Computed values

* Os3Re4Zr2 (space group No. 71): DFT (r2SCAN) formation energy 0.05 eV/atom